Relaxed structures from a DFT study of these cases:
- H2 adsorbed on amorphous Si3N4 with 4.3 NH2 and 4.3 NH per nm², carrying the product of N-H* + Ru(cymene)(chd) → N-Ru(cymene)(chd·H)*
- the reaction Ru(cymene)(chd·H)* + H2 → Ru(chd·H)(H2)* + cymene (with the co-reactant's H-H bond parted) on amorphous Si3N4 with 4.3 NH2 and 4.3 NH per nm², carrying the product of N-H* + Ru(cymene)(chd) → N-Ru(cymene)(chd·H)*
- the reaction Ru(cymene)(chd·H)* + H2 → RuH(cymene)(chd·H)* + H* (with that H on an atom that held the fragment) on amorphous Si3N4 with 4.3 NH2 and 4.3 NH per nm², carrying the product of N-H* + Ru(cymene)(chd) → N-Ru(cymene)(chd·H)*
- the reaction Ru(cymene)(chd·H)* + H2 → RuH(cymene)* + chd·H2 on amorphous Si3N4 with 4.3 NH2 and 4.3 NH per nm², carrying the product of N-H* + Ru(cymene)(chd) → N-Ru(cymene)(chd·H)*

They can include metastable forms and reference structures, such as a clean host or a free molecule. Learned potentials proposed many of the starting structures, and made any amorphous part.

A slab (C16H50N46RuSi31), relaxed in r2SCAN+rVV10 with the first 39 atoms held:
144
Lattice="10.7284 0 0 0.5929 10.8538 0 0 0 27.5" pbc="T T F"
H 2.188 4.547 6
H 5.754 2.33 6.18
H 10.494 4.261 6.169
H 3.997 7.335 6.398
H 6.981 8.052 6.417
H 3.483 2.948 6.589
H 6.258 10.457 6.727
H 5.228 4.859 6.786
Si 1.007 4.577 6.898
H 1.956 8.568 7.009
H 10.335 1.802 7.178
N 3.734 6.919 7.282
Si 5.192 1.868 7.478
N 3.711 2.662 7.536
N 8.811 6.255 7.483
H 2.967 10.382 7.474
N 5.474 0.144 7.553
H 8.732 0.884 7.605
H 11.187 8.916 7.608
N 0.959 6.191 7.706
Si 7.428 7.49 7.714
N 8.138 0.096 7.828
Si 4.791 5.75 7.882
Si 2.231 7.385 7.867
N 10.335 8.554 8.019
N 1.193 3.546 8.275
Si 10.277 6.88 8.401
N 3.258 10.443 8.433
Si 10.619 2.415 8.501
N 6.178 6.616 8.522
Si 6.697 0.455 8.707
N 6.376 2.136 8.839
Si 2.889 3.427 8.774
Si 9.291 9.658 8.783
Si 8.696 4.95 8.914
N 7.897 8.588 8.904
N 9.094 3.269 8.985
N 3.942 4.813 9.137
N 2.371 7.853 9.543
Si 2.261 0.795 9.615
N 0.538 1.137 9.558
Si 3.484 9.259 9.628
Si 7.496 3.028 9.838
N 9.801 5.96 9.791
N 7.275 4.74 9.894
N 3.072 2.264 10.003
N 4.98 8.625 9.992
Si 6.638 8.919 10.036
Si 6.425 6.199 10.216
N 7.096 10.532 10.344
N 9.636 10.527 10.314
Si 3.915 5.099 10.822
N 3.428 10.559 10.806
Si 10.523 0.263 10.888
Si 1.961 7.068 11.096
N 7.033 7.594 11.1
N 5.015 6.281 11.248
N 2.29 5.347 11.268
N 7.786 2.457 11.46
Si 10.038 5.747 11.457
Si 8.419 10.342 11.51
Si 3.644 2.453 11.629
N 4.628 3.794 11.602
Si 4.706 7.944 11.607
N 0.963 9.671 11.578
N 10.53 4.117 11.844
N 11.108 7.062 11.756
N 3.04 7.993 12.123
N 4.734 1.273 12.247
N 10.48 1.347 12.266
Si 9.436 2.771 12.273
Si 4.376 10.707 12.26
Si 1.468 4.279 12.415
Si 10.639 8.579 12.433
N 8.956 8.87 12.38
Si 6.443 1.779 12.545
H 5.073 4.039 12.479
N 8.727 6.033 12.524
Si 7.912 7.516 12.548
N 2.218 2.703 12.597
N 5.254 9.279 12.587
Si 2.142 9.359 12.806
N 7.375 0.391 12.903
Si 1.264 1.398 13.223
H 8.577 5.324 13.233
N 2.933 10.827 13.307
H 5.796 9.127 13.431
H 7.797 10.655 13.706
N 6.197 2.842 13.862
N 9.002 3.179 13.905
N 0.899 8.753 13.871
N 1.622 5.015 13.961
N 6.998 7.651 14.022
H 1.375 5.99 14.089
H 6.894 3.489 14.194
H 6.294 6.941 14.192
H 8.542 2.42 14.399
H 5.332 2.838 14.375
H 9.849 3.384 14.428
N 0.778 1.818 14.838
H 1.392 4.463 14.775
H 9.802 7.212 14.893
H 7.565 7.752 14.857
H 9.588 9.717 15.03
H 10.78 1.211 15.202
H 1.554 1.784 15.488
H 2.808 9.437 15.483
H 7.566 5.407 15.578
H 3.455 6.849 15.78
Ru 1.056 8.648 15.821
C 9.817 7.706 15.863
C 9.687 9.139 15.946
H 9.989 5.142 15.969
H 7.849 0.737 16.314
H 4.978 8.592 16.33
H 7.867 3.866 16.389
C 7.921 4.951 16.504
H 3.55 10.638 16.462
C 3.1 9.65 16.584
C 9.354 5.396 16.826
C 3.379 7.202 16.818
C 9.402 6.9 16.984
C 4.088 8.548 16.964
H 9.396 0.879 17.136
C 9.174 9.746 17.143
C 8.421 0.379 17.179
C 1.913 7.306 17.208
H 7.248 5.248 17.313
H 1.41 6.356 17.366
H 3.867 6.436 17.434
C 1.883 9.673 17.452
H 9.896 3.556 17.821
C 1.433 8.427 17.947
H 1.508 10.607 17.859
C 9.864 4.626 18.045
H 4.407 8.705 17.997
H 7.915 0.712 18.085
C 8.941 7.524 18.112
C 8.829 8.941 18.193
H 10.864 4.944 18.343
H 0.601 8.367 18.634
H 9.201 4.759 18.903
H 8.61 6.932 18.959
H 8.433 9.385 19.101

A slab (C16H52N46RuSi31), relaxed in r2SCAN+rVV10 with the first 39 atoms held:
146
Lattice="10.7284 0 0 0.5929 10.8538 0 0 0 27.5" pbc="T T F"
H 2.188 4.547 6
H 5.754 2.33 6.18
H 10.494 4.261 6.169
H 3.997 7.335 6.398
H 6.981 8.052 6.417
H 3.483 2.948 6.589
H 6.258 10.457 6.727
H 5.228 4.859 6.786
Si 1.007 4.577 6.898
H 1.956 8.568 7.009
H 10.335 1.802 7.178
N 3.734 6.919 7.282
Si 5.192 1.868 7.478
N 3.711 2.662 7.536
N 8.811 6.255 7.483
H 2.967 10.382 7.474
N 5.474 0.144 7.553
H 8.732 0.884 7.605
H 11.187 8.916 7.608
N 0.959 6.191 7.706
Si 7.428 7.49 7.714
N 8.138 0.096 7.828
Si 4.791 5.75 7.882
Si 2.231 7.385 7.867
N 10.335 8.554 8.019
N 1.193 3.546 8.275
Si 10.277 6.88 8.401
N 3.258 10.443 8.433
Si 10.619 2.415 8.501
N 6.178 6.616 8.522
Si 6.697 0.455 8.707
N 6.376 2.136 8.839
Si 2.889 3.427 8.774
Si 9.291 9.658 8.783
Si 8.696 4.95 8.914
N 7.897 8.588 8.904
N 9.094 3.269 8.985
N 3.942 4.813 9.137
N 2.371 7.853 9.543
Si 2.263 0.796 9.616
N 0.541 1.14 9.559
Si 3.484 9.26 9.63
Si 7.496 3.028 9.84
N 9.801 5.96 9.79
N 7.275 4.74 9.894
N 3.074 2.265 10.003
N 4.979 8.625 9.992
Si 6.636 8.919 10.035
Si 6.424 6.199 10.216
N 7.096 10.532 10.342
N 9.638 10.532 10.312
Si 3.917 5.098 10.822
N 3.428 10.56 10.808
Si 10.524 0.267 10.889
Si 1.963 7.069 11.097
N 7.027 7.595 11.102
N 5.014 6.28 11.247
N 2.293 5.347 11.271
N 7.786 2.456 11.461
Si 10.038 5.748 11.455
Si 8.42 10.343 11.506
Si 3.648 2.452 11.629
N 4.635 3.793 11.6
Si 4.709 7.944 11.608
N 0.968 9.673 11.573
N 10.528 4.116 11.841
N 11.109 7.061 11.751
N 3.042 7.992 12.127
N 4.733 1.272 12.249
N 10.481 1.349 12.269
Si 9.433 2.771 12.277
Si 4.373 10.707 12.266
Si 1.464 4.277 12.409
Si 10.638 8.582 12.422
N 8.957 8.868 12.365
Si 6.444 1.774 12.549
H 5.072 4.049 12.477
N 8.728 6.034 12.523
Si 7.912 7.517 12.547
N 2.223 2.708 12.597
N 5.252 9.28 12.59
Si 2.141 9.359 12.809
N 7.376 0.385 12.9
Si 1.266 1.403 13.225
H 8.578 5.325 13.233
N 2.93 10.828 13.313
H 5.805 9.131 13.428
H 7.8 10.65 13.704
N 6.208 2.814 13.884
N 8.997 3.19 13.905
N 0.888 8.756 13.86
N 1.607 5.021 13.959
N 7.004 7.659 14.021
H 1.327 5.99 14.07
H 6.879 3.507 14.174
H 6.285 6.965 14.189
H 5.314 2.874 14.34
H 8.517 2.446 14.401
H 9.848 3.373 14.43
H 4.078 5.335 14.405
H 4.797 5.32 14.623
N 0.782 1.852 14.831
H 1.332 4.47 14.761
H 9.82 7.2 14.893
H 7.566 7.758 14.858
H 9.571 9.704 14.929
H 0.09 1.222 15.225
H 2.912 8.298 15.381
H 1.567 1.873 15.472
H 7.494 5.375 15.697
C 9.796 7.728 15.845
Ru 1.039 8.631 15.807
C 9.665 9.163 15.867
H 9.942 5.188 15.977
H 3.869 7.069 16.134
H 7.727 0.74 16.155
H 3.061 10.796 16.179
C 3.248 7.917 16.424
H 7.895 3.851 16.498
H 4.89 9.334 16.466
C 7.911 4.938 16.608
H 9.293 0.958 16.92
C 9.337 5.445 16.855
C 8.335 0.433 17.014
C 9.351 6.954 16.971
C 9.122 9.803 17.035
C 4.006 9.083 17.056
C 3.053 10.273 17.144
C 2.056 7.497 17.224
H 7.263 5.211 17.445
H 1.867 6.447 17.415
C 1.635 9.828 17.474
H 0.969 10.613 17.826
H 2.803 0.14 17.897
H 7.846 0.791 17.921
H 9.995 3.663 17.891
C 1.383 8.514 17.949
C 9.942 4.74 18.069
C 8.862 7.612 18.067
H 4.343 8.78 18.051
C 8.758 9.032 18.104
H 10.948 5.103 18.285
H 0.558 8.276 18.606
H 8.509 7.047 18.924
H 9.332 4.896 18.962
H 8.34 9.504 18.987

A slab (C16H52N46RuSi31), relaxed in r2SCAN+rVV10 with the first 39 atoms held:
146
Lattice="10.7284 0 0 0.5929 10.8538 0 0 0 27.5" pbc="T T F"
H 2.188 4.547 6
H 5.754 2.33 6.18
H 10.494 4.261 6.169
H 3.997 7.335 6.398
H 6.981 8.052 6.417
H 3.483 2.948 6.589
H 6.258 10.457 6.727
H 5.228 4.859 6.786
Si 1.007 4.577 6.898
H 1.956 8.568 7.009
H 10.335 1.802 7.178
N 3.734 6.919 7.282
Si 5.192 1.868 7.478
N 3.711 2.662 7.536
N 8.811 6.255 7.483
H 2.967 10.382 7.474
N 5.474 0.144 7.553
H 8.732 0.884 7.605
H 11.187 8.916 7.608
N 0.959 6.191 7.706
Si 7.428 7.49 7.714
N 8.138 0.096 7.828
Si 4.791 5.75 7.882
Si 2.231 7.385 7.867
N 10.335 8.554 8.019
N 1.193 3.546 8.275
Si 10.277 6.88 8.401
N 3.258 10.443 8.433
Si 10.619 2.415 8.501
N 6.178 6.616 8.522
Si 6.697 0.455 8.707
N 6.376 2.136 8.839
Si 2.889 3.427 8.774
Si 9.291 9.658 8.783
Si 8.696 4.95 8.914
N 7.897 8.588 8.904
N 9.094 3.269 8.985
N 3.942 4.813 9.137
N 2.371 7.853 9.543
Si 2.263 0.795 9.616
N 0.54 1.14 9.557
Si 3.485 9.259 9.629
Si 7.497 3.028 9.838
N 9.802 5.958 9.789
N 7.275 4.74 9.894
N 3.074 2.263 10.002
N 4.98 8.624 9.992
Si 6.638 8.919 10.036
Si 6.424 6.199 10.216
N 7.095 10.533 10.343
N 9.635 10.534 10.312
Si 3.916 5.098 10.823
N 3.43 10.559 10.807
Si 10.523 0.268 10.886
Si 1.961 7.069 11.097
N 7.029 7.593 11.101
N 5.015 6.28 11.248
N 2.292 5.348 11.273
N 7.787 2.458 11.46
Si 10.039 5.747 11.455
Si 8.418 10.346 11.508
Si 3.647 2.452 11.628
N 4.63 3.793 11.6
Si 4.709 7.944 11.608
N 0.967 9.673 11.566
N 11.106 7.064 11.748
N 10.528 4.116 11.844
N 3.042 7.993 12.125
N 4.735 1.273 12.249
N 10.482 1.347 12.267
Si 9.435 2.769 12.275
Si 4.376 10.707 12.265
Si 1.467 4.276 12.411
Si 10.637 8.585 12.42
N 8.954 8.871 12.369
Si 6.444 1.78 12.547
H 5.079 4.032 12.478
N 8.729 6.033 12.522
Si 7.914 7.517 12.546
N 2.22 2.703 12.593
N 5.255 9.278 12.59
Si 2.141 9.362 12.8
N 7.376 0.392 12.904
Si 1.267 1.399 13.225
H 8.578 5.327 13.234
N 2.932 10.826 13.31
H 5.797 9.125 13.434
H 7.803 10.655 13.707
N 6.197 2.859 13.85
N 9.001 3.17 13.91
N 0.889 8.756 13.851
N 1.612 5.013 13.964
N 7.012 7.651 14.028
H 1.358 5.99 14.067
H 6.912 3.481 14.195
H 6.328 6.925 14.207
H 8.538 2.407 14.392
H 5.357 2.824 14.401
H 9.854 3.35 14.433
N 0.787 1.841 14.835
H 1.279 4.475 14.754
H 9.829 7.149 14.903
H 7.588 7.763 14.855
H 9.659 9.655 15.061
H 0.081 1.222 15.221
H 2.963 8.112 15.197
H 1.571 1.843 15.478
H 3.469 3.858 15.489
H 7.496 5.346 15.775
H 3.92 6.809 15.808
Ru 1.139 8.487 15.772
H 9.947 5.093 15.893
C 9.873 7.635 15.877
C 9.788 9.07 15.969
H 3.797 3.536 16.079
H 3.237 10.563 16.137
C 3.353 7.661 16.19
H 5.038 9.028 16.201
H 7.984 0.674 16.423
H 7.904 3.783 16.496
C 7.956 4.866 16.642
C 9.408 5.325 16.818
C 4.189 8.765 16.836
C 9.472 6.826 16.995
C 2.201 7.228 17.042
H 9.581 0.801 17.145
C 3.282 9.974 17.064
C 8.607 0.308 17.248
H 1.989 6.173 17.173
C 9.338 9.673 17.194
H 7.367 5.124 17.527
C 1.877 9.549 17.47
H 10.085 3.482 17.727
H 4.585 8.393 17.785
H 3.699 10.635 17.834
C 1.614 8.214 17.876
H 1.263 10.327 17.915
C 10.07 4.551 17.958
H 0.368 4.881 18.125
C 9.072 7.449 18.146
H 8.161 0.642 18.186
C 9.016 8.867 18.251
H 0.825 7.958 18.569
H 9.521 4.678 18.895
H 8.755 6.856 18.999
H 8.67 9.313 19.178

A slab (C16H50N46RuSi31), relaxed in r2SCAN+rVV10 with the first 39 atoms held:
144
Lattice="10.7284 0 0 0.5929 10.8538 0 0 0 27.5" pbc="T T F"
H 2.188 4.547 6
H 5.754 2.33 6.18
H 10.494 4.261 6.169
H 3.997 7.335 6.398
H 6.981 8.052 6.417
H 3.483 2.948 6.589
H 6.258 10.457 6.727
H 5.228 4.859 6.786
Si 1.007 4.577 6.898
H 1.956 8.568 7.009
H 10.335 1.802 7.178
N 3.734 6.919 7.282
Si 5.192 1.868 7.478
N 3.711 2.662 7.536
N 8.811 6.255 7.483
H 2.967 10.382 7.474
N 5.474 0.144 7.553
H 8.732 0.884 7.605
H 11.187 8.916 7.608
N 0.959 6.191 7.706
Si 7.428 7.49 7.714
N 8.138 0.096 7.828
Si 4.791 5.75 7.882
Si 2.231 7.385 7.867
N 10.335 8.554 8.019
N 1.193 3.546 8.275
Si 10.277 6.88 8.401
N 3.258 10.443 8.433
Si 10.619 2.415 8.501
N 6.178 6.616 8.522
Si 6.697 0.455 8.707
N 6.376 2.136 8.839
Si 2.889 3.427 8.774
Si 9.291 9.658 8.783
Si 8.696 4.95 8.914
N 7.897 8.588 8.904
N 9.094 3.269 8.985
N 3.942 4.813 9.137
N 2.371 7.853 9.543
Si 2.263 0.795 9.616
N 0.54 1.139 9.556
Si 3.484 9.259 9.629
Si 7.496 3.028 9.838
N 9.801 5.96 9.789
N 7.275 4.74 9.894
N 3.073 2.264 10.003
N 4.98 8.625 9.992
Si 6.637 8.919 10.036
Si 6.424 6.198 10.216
N 7.095 10.532 10.343
N 9.636 10.533 10.312
Si 3.915 5.097 10.824
N 3.431 10.56 10.807
Si 10.524 0.268 10.885
Si 1.961 7.068 11.097
N 7.03 7.593 11.101
N 5.014 6.28 11.247
N 2.29 5.347 11.271
N 7.787 2.457 11.459
Si 10.039 5.747 11.454
Si 8.419 10.346 11.507
Si 3.645 2.453 11.63
N 4.628 3.794 11.603
Si 4.708 7.943 11.607
N 0.968 9.674 11.567
N 11.106 7.064 11.749
N 10.528 4.116 11.84
N 3.042 7.993 12.125
N 4.736 1.273 12.25
N 10.482 1.347 12.265
Si 9.438 2.77 12.272
Si 4.377 10.707 12.263
Si 1.466 4.277 12.414
Si 10.637 8.585 12.42
N 8.954 8.871 12.369
Si 6.446 1.78 12.544
H 5.073 4.027 12.485
N 8.729 6.033 12.522
Si 7.914 7.517 12.545
N 2.219 2.704 12.597
N 5.256 9.278 12.588
Si 2.142 9.362 12.801
N 7.378 0.391 12.904
Si 1.266 1.398 13.225
H 8.575 5.326 13.232
N 2.935 10.826 13.31
H 5.795 9.123 13.434
H 7.797 10.65 13.703
N 6.198 2.867 13.842
N 9.008 3.169 13.909
N 0.889 8.759 13.853
N 1.602 5.013 13.963
N 7.01 7.649 14.026
H 1.333 5.983 14.087
H 6.934 3.451 14.208
H 6.327 6.921 14.203
H 8.57 2.393 14.396
H 5.397 2.763 14.443
H 9.86 3.373 14.425
N 0.779 1.822 14.838
H 1.35 4.457 14.768
H 9.826 7.155 14.901
H 7.584 7.76 14.855
H 9.638 9.659 15.046
H 10.785 1.209 15.201
H 2.956 8.121 15.216
H 1.556 1.787 15.49
H 7.514 5.349 15.736
Ru 1.123 8.508 15.776
H 9.962 5.101 15.906
H 3.91 6.83 15.854
C 9.864 7.645 15.873
C 9.768 9.08 15.958
H 3.211 10.58 16.129
C 3.337 7.685 16.218
H 5.017 9.057 16.229
H 7.947 0.681 16.398
H 7.906 3.793 16.479
C 7.955 4.876 16.617
C 9.403 5.336 16.82
C 4.164 8.798 16.86
C 9.46 6.838 16.992
H 9.54 0.818 17.127
C 2.177 7.261 17.064
C 3.252 10.007 17.066
C 8.568 0.32 17.227
H 1.962 6.207 17.204
C 9.308 9.686 17.178
H 7.348 5.142 17.486
C 1.848 9.584 17.473
H 10.069 3.499 17.749
H 4.552 8.438 17.817
H 3.665 10.681 17.827
C 1.584 8.252 17.886
H 1.23 10.366 17.908
C 10.043 4.569 17.976
C 9.05 7.464 18.138
H 8.117 0.652 18.163
H 0.336 4.904 18.165
C 8.985 8.882 18.236
H 0.79 8.001 18.576
H 9.474 4.696 18.9
H 8.732 6.873 18.991
H 8.631 9.329 19.16

A slab (C10H42N46RuSi31), relaxed in r2SCAN+rVV10 with the first 39 atoms held:
130
Lattice="10.7284 0 0 0.5929 10.8538 0 0 0 27.5" pbc="T T F"
H 2.188 4.547 6
H 5.754 2.33 6.18
H 10.494 4.261 6.169
H 3.997 7.335 6.398
H 6.981 8.052 6.417
H 3.483 2.948 6.589
H 6.258 10.457 6.727
H 5.228 4.859 6.786
Si 1.007 4.577 6.898
H 1.956 8.568 7.009
H 10.335 1.802 7.178
N 3.734 6.919 7.282
Si 5.192 1.868 7.478
N 3.711 2.662 7.536
N 8.811 6.255 7.483
H 2.967 10.382 7.474
N 5.474 0.144 7.553
H 8.732 0.884 7.605
H 11.187 8.916 7.608
N 0.959 6.191 7.706
Si 7.428 7.49 7.714
N 8.138 0.096 7.828
Si 4.791 5.75 7.882
Si 2.231 7.385 7.867
N 10.335 8.554 8.019
N 1.193 3.546 8.275
Si 10.277 6.88 8.401
N 3.258 10.443 8.433
Si 10.619 2.415 8.501
N 6.178 6.616 8.522
Si 6.697 0.455 8.707
N 6.376 2.136 8.839
Si 2.889 3.427 8.774
Si 9.291 9.658 8.783
Si 8.696 4.95 8.914
N 7.897 8.588 8.904
N 9.094 3.269 8.985
N 3.942 4.813 9.137
N 2.371 7.853 9.543
Si 2.261 0.795 9.618
N 0.539 1.14 9.564
Si 3.485 9.261 9.631
Si 7.495 3.029 9.84
N 9.801 5.956 9.785
N 7.274 4.741 9.893
N 3.079 2.259 9.995
N 4.979 8.626 10.006
Si 6.638 8.916 10.041
Si 6.424 6.2 10.217
N 7.1 10.531 10.344
N 9.644 10.52 10.316
Si 3.921 5.095 10.823
N 3.423 10.559 10.811
Si 10.524 0.271 10.899
Si 1.967 7.062 11.09
N 7.04 7.589 11.101
N 2.294 5.343 11.262
N 5.013 6.284 11.251
Si 10.04 5.735 11.446
N 7.784 2.46 11.46
Si 8.422 10.342 11.509
Si 3.652 2.448 11.621
N 4.638 3.789 11.594
Si 4.696 7.943 11.622
N 0.964 9.679 11.603
N 11.109 7.056 11.723
N 10.531 4.109 11.833
N 3.026 7.991 12.139
N 4.733 1.266 12.247
N 10.477 1.351 12.277
Si 9.432 2.773 12.279
Si 4.367 10.705 12.272
Si 1.471 4.27 12.403
Si 10.634 8.561 12.391
N 8.96 8.865 12.373
Si 6.444 1.772 12.548
H 5.08 4.024 12.477
N 8.734 6.025 12.515
Si 7.921 7.508 12.545
N 2.224 2.699 12.577
N 5.249 9.275 12.6
Si 2.137 9.36 12.839
N 7.381 0.387 12.896
Si 1.265 1.413 13.233
H 8.605 5.333 13.245
N 2.922 10.831 13.321
H 5.765 9.125 13.46
H 7.892 10.686 13.735
N 6.193 2.849 13.85
N 9.003 3.198 13.913
N 1.614 5.018 13.94
N 0.877 8.702 13.877
H 1.364 5.995 14.035
N 7.059 7.655 14.048
H 6.91 3.465 14.199
H 6.432 6.901 14.303
H 8.572 2.431 14.419
H 5.357 2.797 14.408
H 9.854 3.427 14.419
N 0.81 1.912 14.829
H 1.351 4.483 14.756
H 7.676 7.846 14.83
H 10.791 1.362 15.241
H 1.593 1.871 15.473
Ru 10.689 8.901 15.535
H 11.244 10.341 15.532
H 2.413 7.022 15.762
H 3.181 9.468 15.751
H 7.737 0.713 15.9
H 7.478 10.019 15.902
C 8.106 10.682 16.501
C 2.645 6.991 16.829
C 3.391 9.371 16.818
H 3.69 6.692 16.932
H 4.427 9.047 16.942
H 8.437 7.98 17.029
C 9.362 9.992 16.955
C 9.339 8.569 17.16
H 2.038 6.213 17.294
H 3.292 10.365 17.259
H 6.917 0.163 17.359
H 10.705 6.887 17.436
C 10.597 7.965 17.402
C 1.005 8.872 17.402
C 2.434 8.363 17.457
C 10.281 10.731 17.835
C 0.748 10.17 18.065
H 9.368 0.807 18.297
H 2.685 8.293 18.529
H 1.483 10.589 18.744

A slab (C16H52N46RuSi31), relaxed in r2SCAN+rVV10 with the first 39 atoms held:
146
Lattice="10.7284 0 0 0.5929 10.8538 0 0 0 27.5" pbc="T T F"
H 2.188 4.547 6
H 5.754 2.33 6.18
H 10.494 4.261 6.169
H 3.997 7.335 6.398
H 6.981 8.052 6.417
H 3.483 2.948 6.589
H 6.258 10.457 6.727
H 5.228 4.859 6.786
Si 1.007 4.577 6.898
H 1.956 8.568 7.009
H 10.335 1.802 7.178
N 3.734 6.919 7.282
Si 5.192 1.868 7.478
N 3.711 2.662 7.536
N 8.811 6.255 7.483
H 2.967 10.382 7.474
N 5.474 0.144 7.553
H 8.732 0.884 7.605
H 11.187 8.916 7.608
N 0.959 6.191 7.706
Si 7.428 7.49 7.714
N 8.138 0.096 7.828
Si 4.791 5.75 7.882
Si 2.231 7.385 7.867
N 10.335 8.554 8.019
N 1.193 3.546 8.275
Si 10.277 6.88 8.401
N 3.258 10.443 8.433
Si 10.619 2.415 8.501
N 6.178 6.616 8.522
Si 6.697 0.455 8.707
N 6.376 2.136 8.839
Si 2.889 3.427 8.774
Si 9.291 9.658 8.783
Si 8.696 4.95 8.914
N 7.897 8.588 8.904
N 9.094 3.269 8.985
N 3.942 4.813 9.137
N 2.371 7.853 9.543
Si 2.262 0.796 9.616
N 0.54 1.137 9.557
Si 3.482 9.261 9.632
Si 7.499 3.027 9.84
N 9.796 5.966 9.783
N 7.277 4.74 9.897
N 3.077 2.263 10.001
N 4.979 8.628 9.993
Si 6.636 8.921 10.035
Si 6.423 6.198 10.213
N 7.099 10.533 10.344
N 9.642 10.524 10.317
Si 3.919 5.09 10.826
N 3.425 10.563 10.812
Si 10.53 0.263 10.894
Si 1.962 7.061 11.099
N 7.025 7.594 11.098
N 5.014 6.278 11.246
N 2.294 5.336 11.278
Si 10.029 5.752 11.442
N 7.794 2.457 11.462
Si 8.422 10.339 11.511
Si 3.646 2.449 11.631
N 4.631 3.789 11.607
Si 4.711 7.942 11.606
N 0.967 9.669 11.588
N 11.104 7.055 11.748
N 10.508 4.117 11.799
N 3.045 7.982 12.129
N 4.733 1.273 12.264
N 10.494 1.351 12.265
Si 9.447 2.758 12.273
Si 4.371 10.705 12.27
Si 1.429 4.246 12.377
Si 10.637 8.575 12.432
N 8.951 8.862 12.378
Si 6.454 1.777 12.549
H 5.106 4.008 12.479
N 8.732 6.039 12.523
Si 7.902 7.516 12.546
N 2.209 2.7 12.584
N 5.257 9.279 12.585
Si 2.14 9.34 12.822
N 7.386 0.388 12.905
H 8.481 5.297 13.163
Si 1.272 1.381 13.263
N 2.933 10.807 13.33
H 5.758 9.109 13.451
H 7.828 10.659 13.716
N 6.232 2.906 13.824
N 9.093 3.18 13.928
N 0.895 8.715 13.862
N 1.335 4.866 14.004
N 6.968 7.603 14.012
H 1.071 5.845 14.099
H 7.072 3.323 14.211
H 6.328 6.832 14.172
H 9.847 3.753 14.299
H 8.99 2.374 14.537
H 5.528 2.697 14.516
H 2.183 4.719 14.538
H 9.686 7.313 14.826
N 0.842 1.644 14.911
H 7.513 7.75 14.853
H 9.764 9.827 14.971
H 0.711 2.602 15.208
H 5.066 0.145 15.278
H 2.868 7.964 15.342
H 1.455 1.166 15.556
H 8.654 5.458 15.555
H 6.202 10.788 15.744
C 9.701 7.797 15.8
Ru 1.051 8.458 15.8
C 9.755 9.233 15.881
H 3.702 6.607 16.028
H 3.286 10.393 16.253
H 7.955 0.919 16.366
H 10.854 4.911 16.418
C 3.169 7.5 16.364
H 4.952 8.736 16.46
C 8.796 5.579 16.637
H 9.659 0.939 16.77
H 9.726 3.632 16.893
C 9.084 7.047 16.864
H 7.288 4.076 16.991
C 9.981 4.688 17.031
C 4.047 8.549 17.043
C 8.691 0.536 17.085
H 6.669 5.736 17.089
C 9.297 9.893 17.069
C 1.948 7.164 17.161
C 3.22 9.825 17.192
C 7.52 5.092 17.321
H 1.662 6.132 17.321
C 1.763 9.513 17.508
C 1.38 8.212 17.93
H 1.178 10.349 17.883
C 8.694 7.723 17.991
H 4.351 8.169 18.022
H 3.636 10.471 17.974
H 8.435 0.931 18.07
H 10.239 4.839 18.083
C 8.829 9.134 18.108
H 7.631 5.061 18.408
H 0.535 8.029 18.58
H 8.211 7.188 18.801
H 8.476 9.622 19.012
